1. vacuum-separated ZrO2 (110) slab containing 8 cation planes and constructed from the tetragonal structure (space group P42/nmc), indices defined for lattice constants 3.6, 3.6, 5.2 Å, nothing adsorbed: r2SCAN+rVV10 (remark: not checked against measurements; it may have no barrier to the lower form; only metastable) surface stress f along the 5.08 Å cell axis (f > 0 for tension) 4.23 N/m, surface stress perpendicular to the 5.08 Å cell edge (tensile positive) 8.29 N/m, absolute shear surface stress along the 5.08 Å lattice vector 0.05 N/m